{"compound": "(010) orthorhombic SrCaZnP₂ surface", "space_group": "Cmc2₁", "system": "8.0 Å film", "method": "r²SCAN", "EA [eV]": 1.64}
{"compound": "(11-20) rhombohedral GaAl₃PSb₃ surface", "space_group": "R3m", "system": "6.4 Å film", "method": "HSE", "EA [eV]": 4.74}
{"compound": "CdS", "space_group": "R3m", "system": "(11-20) surface, 6.2 Å film", "method": "r²SCAN", "EA [eV]": 3.91, "experimental value": "CdS (P63mc): electron affinity = 4.5 eV (approximate value)"}
{"compound": "(010) monoclinic Ga₃AlSeTe₅ surface", "space_group": "Cm", "system": "4.1 Å film", "method": "HSE", "EA [eV]": 3.66}
{"compound": "Mo2SSe2Te", "system": "P substituting for Se (site 2 of 2) in a sheet, 1 in 12", "method": "r2SCAN+D3(BJ)-ATM", "remark": "doubtful", "EA [eV]": 4.65}
{"compound": "(11-20) rhombohedral InGa₄NAs₄ surface", "space_group": "R3m", "system": "5.9 Å film", "method": "LDA", "EA [eV]": 4.63}
{"compound": "monoclinic NpSeO₅", "space_group": "P2₁/m", "system": "sheet, 1 layer", "method": "rVV10", "remark": "doubtful: the cells may be in different spin or electronic states, so their differences needn't come from the stated change", "EA [eV]": 5.91}
{"compound": "KAs2", "space_group": "C2/m", "system": "(010) surface, 10.9 Å film", "method": "TM", "EA [eV]": 3.04}
{"compound": "SiBiTe3", "system": "sheet", "method": "HSE", "EA [eV]": 3.84}
{"compound": "(110) cubic Ba₂SrSeO₆ surface", "space_group": "Fm-3m", "system": "8.8 Å film", "method": "HSE", "EA [eV]": 2.68}
{"compound": "monoclinic Zr₄S₅SeTe₂", "space_group": "Pm", "system": "sheet, 2 layers", "method": "mBEEF", "remark": "doubtful", "EA [eV]": 5.33}
{"compound": "(100) orthorhombic MgCdS₂ surface", "space_group": "Pna2₁", "system": "7.1 Å film", "method": "HSEsol", "EA [eV]": 3.57}